Computed values

Crystal & Space group & System & Functional & Remark & Result \\
\hline
ordered GeSe0.25S0.75 & P-1 & Al_Ge defect, ordered alloy, 2i site 3-fold coordinated by S, average bond length 2.44 Å, elemental reservoirs & r²SCAN+rVV10 with HSE06 band edges & not checked against measurements & formation energy with Fermi level in mid gap -0.52 eV; most stable charge with Fermi level in mid gap 0.00 e \\
chlorine substituting for oxygen in amorphous gallium zinc oxide with Ga:Zn = 2:1 & - & O site, originally CN = 3 with r(O–Ga) = 1.83, 1.84 Å and r(O–Zn) = 2.02 Å, E_C − E_F = 0, w.r.t. ½Cl2 and ½O2 & HISS & a learned potential made the glass; not checked against measurements; one site in one model; includes a lasting rearrangement of the glass & formation energy (charge +1) 2.70 eV; formation energy (charge -1) 2.23 eV \\
Ru(0001)-(2×2)-O (hcp hollow, 1/4 ML) & - & band of the C-C stretch of CH bonded to two C and Ru (mixed with the bend of CH bonded to two C and Ru; the highest in wavenumber of 3 such; 3 modes per cell) at the reacting site after the step RuCp2 → C10H9Ru* + H* (RuCp2 dissociates at a C-H bond of a ring), 1.0 nm² surface cell & rev-vdW-DF2 & not checked against measurements; the product may have lower forms & infrared intensity (per cell, field normal to the surface) 0.2 km/mol \\
clean Ir(111) & - & ordered monolayer of the alkyne C20H38 (R-C≡CH → RCC* + ½ H2, R = octadecyl), packing density 3.93 molecules/nm², 1 per supercell & BEEF-vdW on rev-vdW-DF2 geometries & this kind of calculation missed its lab check; such changes were mostly too negative & change in work function on coating -1.74 eV \\
Zn,W-codoped polar orthorhombic Hf0.5Zr0.5O2 (Pca2₁) with 6.25% Zn and 6.25% W on the cation sites & - & fully relaxed, single Hf14Zr14Zn2W2O64 SQS & r²SCAN+rVV10 & - & density 8.277 g/cm³; effective polar phonon frequency 301 cm-1 \\
the reaction TiF4* + SiI3* → TiF3* + SiFI3* on Si/Ti-terminated C54-TiSi2(131) (axes a < b < c) & - & - & harmonic transition-state theory on rev-vdW-DF2 & this method missed its lab check on barriers; only an estimate, as no saddle converged & log10 of the forward rate constant in s⁻¹ (200 °C, per site at unit coverages) -3.9; log10 of the forward rate constant in s⁻¹ (300 °C, per site at unit coverages) -1.1; log10 of the forward rate constant in s⁻¹ (400 °C, per site at unit coverages) 0.9 \\
cubic yttrium oxide & - & W_i defect, most stable configuration on the diffusion path & hybrid DFT (HSE06) & not checked against measurements & relaxation volume (charge +2, Fermi level at the valence band top) 10.9 Å³; relaxation volume (charge +2, Fermi level at the conduction band bottom) 20.1 Å³ \\
CH3C(O)CHC(CH2)O adsorbed on Al-terminated Ni2Al3(10-11) & - & - & rev-vdW-DF2 & - & shortest bond from adsorbate C to surface Al 2.04 Å; shortest bond from adsorbate O to surface Al 1.86 Å; longest C-C bond length within the adsorbate 1.52 Å; longest C-O bond length within the adsorbate 1.51 Å \\
aqueous cleavage of the Zn-O bond of Zn(OH)(H2O)2-OSn(OH)3 (a cluster model of an oxide of In, Ga, Zn or Sn, such as IGZO or ITO) by HF with H3O⁺ & - & pathway with the new ligand coordinating to the metal first, 3 additional explicit waters, preformed etchant complex at 1 mol/L & LC-ωPBE-D3(BJ)/SMD//B3LYP-D4 & this method missed its lab check; includes the metal's uptake of water; the metal may hold too few waters; forms with a further bridge, which can be much lower, were left out & Gibbs energy of the product complex relative to the separated reactants (25 °C) -137.9 kJ/mol \\
Be-doped wurtzite Zn0.67Mg0.33O with Be on 4.17% of cation sites & - & fully relaxed, single Zn30Mg16Be2O48 SQS & DFT (r2SCAN) & not checked against measurements & electromechanical coupling kt² 11.4 % \\
a-In–Ga–Zn–O with cation ratio In:Ga:Zn = 5:1:6 & - & O atom (bonded to 1 In and 3 Zn; 2.89 Å from the defect) at interstitial H (charge +1; as a hydroxyl; nearest metals In at 2.6 Å, Zn at 2.7 Å, In at 2.8 Å, In at 2.8 Å and Ga at 2.9 Å) & LAK on r²SCAN geometries & such values missed their lab check; a learned potential made the glass & quadrupole coupling C_Q of ¹⁷O -1.46 MHz \\
InSb (F-43m) with Zn on 3.12% of the In sites (4.5×10²⁰ cm⁻³) & - & periodic array of neutral dopants, at the undoped r2SCAN+rVV10 lattice, no spin-orbit coupling & DFT (r2SCAN) & the same calculation in HSE06 missed its lab check & calculated change in the band gap (undoped host with as many holes in jellium) 0.004 eV; rise of the absorption edge (undoped host with as many holes in jellium) 0.407 eV; optical effective mass (undoped host with as many holes in jellium) 0.377 m_e; unscreened plasma energy (undoped host with as many holes in jellium) 1.28 eV \\
bare a-HfO2 surface & - & surface Hf atom (bonded to 6 O, and to O of the adsorbate; 2.0 Å below the adsorbate-free surface's top heavy atom) beside reacted acetylacetone (enol) (split into C5H7O2 (on Hf) and H (on O)), θ = 0.84 nm⁻² & PBEsol ΔSCF on r²SCAN+rVV10 geometries & its lab check passed, but had no case like this; one small patch, and a learned potential made the glass; its calibration, in a metal, may not carry over; other products may be lower; less sure for a transition metal in a compound & core-level Hf 4f7/2 binding energy (from the vacuum level of the adsorbate-free surface, calibrated to one measured line) 21.57 eV \\
bare m-ZrO2(-111) surface & - & reaction Zr* + 4 CH3SH(g) → Zr vacancy holding 4 H + Zr(SCH3)4(g) at a top Zr atom (originally bonded to 6 O), 1.33 nm² supercell & HSE06-D3(BJ)//r²SCAN+rVV10 & r2SCAN+rVV10 missed its lab check on which materials etch & overall reaction energy per atom removed 1.19 eV \\
Mo (molybdenum) & Im-3m & randomly distributed substitutional Mn on Mo sites, 12.0 for every 100 sites of the host lattice, starting from ferromagnetic order & DFT (PBEsol) & from only two cells & root-mean-square displacement of the atoms from their lattice sites 0.04 Å; largest principal strain against the perfect crystal at equal volume (in any cell, uncertain by up to 2 points) 0.1 % \\
transition state of the gas-phase abstraction Rh(EtCp)(cod) + H → Rh(cyclo[CH2CH2CHCHCH2CHCHCH])(EtCp) + H2 & - & doublet path; cod: 1,5-cyclooctadiene & ωB97X-D3(BJ) & - & magnitude of the imaginary frequency 1330 cm-1; total Hirshfeld charge on the first reactant's atoms 0.05 e; net spin population on the first reactant's atoms 0.52 \\
a-In–Ga–Zn–O with cation ratio In:Ga:Zn = 1:3:6 & - & Ga atom (bonded to 4 O; 3.68 Å from the defect) at an O vacancy holding one H (charge +1; as H on metal; the missing O was bonded to 1 Ga and 2 Zn; nearest metals Zn at 1.8 Å, Ga at 1.8 Å, Ga at 2.8 Å, Zn at 2.9 Å and Zn at 3.4 Å) & LAK on r²SCAN geometries & such values missed their lab check; a learned potential made the glass & quadrupole coupling C_Q of ⁷¹Ga 16.7 MHz \\
AlAs & F-43m & recoiling As atom, bonded to 4 Al, 144-atom cell at 0 K, kicked about 3° off [111], 68° from pointing at a bonded neighbour, on a line that passes 2.1 Å from the Al atom 4.2 Å ahead, one trajectory after a recoil of 14.3 eV & r²SCAN molecular dynamics & - & kinetic energy of the struck atom (at 6.73 fs) 13.67 eV; kinetic energy of the struck atom (at 8.63 fs) 13.37 eV; kinetic energy of the struck atom (at 12.48 fs) 12.73 eV; kinetic energy of the struck atom (at 18.46 fs) 11.75 eV; kinetic energy of the struck atom (at 26.83 fs) 10.22 eV; kinetic energy of the struck atom (at 41.07 fs) 6.54 eV \\
zircon-type hafnium silicate & - & B_Si-V_O complex, charge 0, spin 1/2, about Cs symmetry, nucleus: Hf with 7 O at 2.10 to 2.29 Å, 3.61 Å from the atom with the most spin & PBEsol on HSE06 geometries & - & net spin on the atom (in its Voronoi cell) 0.259 electrons \\
polar orthorhombic (Pca21) Hf0.5Zr0.5O2 with La on 12.5% of the cation sites and Mo on 6.25% of the cation sites & - & stress-free, one quasi-random Hf13Zr13La4Mo2O64 cell, uniform polarization reversal with oxygen crossing the cation planes, through Pbcm & DFT-LDA & the same calculation in r2SCAN+rVV10 missed its lab check; real films switch at far lower fields & intrinsic coercive field from the path's steepest slope (forward) 17.1 MV/cm; intrinsic coercive field from the path's steepest slope (backward) 19.9 MV/cm \\
Al_S in free-standing monolayer 1T-HfS2 & - & - & r²SCAN+rVV10 & a carrier spreads over the cell; such values missed their lab check & transition level above valence band (+2/+1) 1.03 eV; transition level below conduction band (+2/+1) 0.60 eV; transition level relative to the vacuum level (+2/+1) -5.68 eV \\
wurtzite Zn0.67Mg0.33O with Si on 2.08% of the cation sites and compensating vacancies on 2.08% of the cation sites & - & stress-free, one quasi-random Zn30Mg16SiO48 cell, lowest unconstrained path found for polarization reversal in 48 formula units & DFT-LDA & not checked against measurements & switching barrier 40.7 meV per formula unit \\
polar Pca2₁ phase of Hf0.5Zr0.5O2 with 3.12 cat.% Al and H on 1.56% of anion sites & - & fully relaxed, one Zr16Hf15AlO63H special quasirandom structure (SQS), single-domain, x_1 along the long axis and x_3 along P, with P referenced to fluorite & hybrid DFT (HSE06) & not checked against measurements & elastic constant C44 93 GPa; elastic constant C55 81 GPa; elastic constant C66 123 GPa \\
free-standing (110)-cut membrane of rutile-structured GeO2 (P42/mnm) comprising 4 cationic layers & - & 2×1 lateral supercell (A = 36 Å²), top and bottom surfaces each carrying 4 HF & r²SCAN on r²SCAN+rVV10 geometries & not checked against measurements & surface energy (mean of both faces, relative to the crystal and free HF at 0 K) -0.84 J/m²; energy relative to the bulk rutile (P42/mnm) phase and free HF at 0 K -233.5 meV per cation; energy change from the bare film (per HF taken up, negative if favorable) -1.114 eV \\
dissociation of adsorbed SiCl3N(CH3)2 into adsorbed SiCl2N(CH3)2 and Cl on Ni/Si-terminated NiSi(010) (b < a < c setting) & - & - & RPBE//rev-vdW-DF2 & not checked against measurements & reaction energy (each species adsorbed separately) -1.00 eV \\
O-site N near the a-HfO2/a-InGa3Zn2O8 interface & - & interface 1, depth 1.1 Å into a-HfO2, 3 hafnium neighbors & hybrid DFT (HSE06) & one site in one model; a metastable level; includes a wider rearrangement of the stack; not converged with the cell's size; this method missed its lab check; includes rebonding & mass-weighted displacement ΔQ between the charge states (+3/+2) 25.8 amu^½ Å \\
wurtzite GaN & P63mc & Pd on Ga's site, charge +1, spin 1, about C3v symmetry, nucleus: Pd with 4 N at 1.97 to 2.06 Å, part of the defect and with the most spin & hybrid DFT (HSE06) & - & net spin on the atom (in its Voronoi cell) 0.802 electrons; net s spin on the atom (in its PAW sphere) -0.006 electrons; net p spin on the atom (in its PAW sphere) 0.043 electrons; net d spin on the atom (in its PAW sphere) 0.691 electrons; net f spin on the atom (in its PAW sphere) 0.001 electrons \\
wurtzite indium nitride & - & Ti_In defect, charge state +1, free-carrier scattering neglected, defect concentration 1 × 10²⁰ cm⁻³, T = 300 K, RTA & HSE06 (partly with r²SCAN force constants) + T-matrix and Boltzmann transport & the same calculation in r2SCAN missed its lab check on dopants that give free carriers; the defect's scattering is probably a little low; from a small supercell, whose images affect the defect strongly & phonon frequency (below which 50% of the heat is carried) 1.7 THz; phonon mean free path (below which 50% of the heat is carried) 500 nm \\
m-zirconia & - & Si_Zr-O_i complex, charge +1, spin 1/2, about C1 symmetry, nucleus: Zr with 7 O at 2.06 to 2.25 Å, 3.01 Å from the atom with the most spin & hybrid DFT (HSE06) & the isotropic part is numerically unsure by about 3 MHz; the isotropic part lacks core polarization & isotropic ⁹¹Zr hyperfine coupling a -6.77 MHz \\
Si–N bond-breaking reaction of Si(NH2)F2-N(SiH3)2 (a cluster representing silicon nitride) with F⁻ and NH4⁺ in water & - & 3 extra explicit H2O, [preassociated etchant] = 1 M, associative mechanism & B3LYP-D4/C-PCM & this method missed its lab check; probably overstates the barrier, as another protonated group would leave first; counts from a minimum that may not be reached; ωB97M-V's Si-N barriers are far below those from measured etch rates & Gibbs energy rise at 25 °C (between the two points that set ωB97M-V's barrier) 39.1 kJ/mol \\
Os & P63/mmc & free-standing 1.08 nm thick (0001) film, 5 atomic layers, with 7.7 O atoms/nm² adsorbed in an ordered layer on the top face & DFT (r2SCAN) & - & height of O above the film's highest atom 1.21 Å; shortest distance from adsorbed O to Os 2.02 Å \\
β-gallium oxide & - & Ti_Ga-Zn_Ga complex, lowest-energy structure taken separately for each charge & hybrid DFT (HSE06) & the supercell may bias an open shell's anisotropy; not checked against measurements & change in formation energy at a hydrostatic volume change of -1.5% (charge +1, Fermi level at the valence band top) 88 meV; change in formation energy at a hydrostatic volume change of +1.5% (charge +1, Fermi level at the valence band top) -87 meV; change in formation energy at -2% biaxial strain in the (001) plane (charge +1, Fermi level at the valence band top) 208 meV; change in formation energy at +2% biaxial strain in the (001) plane (charge +1, Fermi level at the valence band top) -154 meV; change in formation energy at -1% strain under uniaxial stress along [100] (charge +1, Fermi level at the valence band top) 53 meV; change in formation energy at +1% strain under uniaxial stress along [100] (charge +1, Fermi level at the valence band top) -52 meV \\